DFT results

1. gaseous Sc(OH)(OEt)2⁺, doublet, cation of: diethoxo(hydroxo)scandium: ωB97X-D3(BJ) shortest central atom–ligand distance d(Sc–O) 1.806 Å, center-to-ligand d$_{max}$(Sc–O) 2.155 Å, smallest angle subtended at scandium by two bonded oxygen atoms 108 °, ∠(O–Sc–O)_max 123 °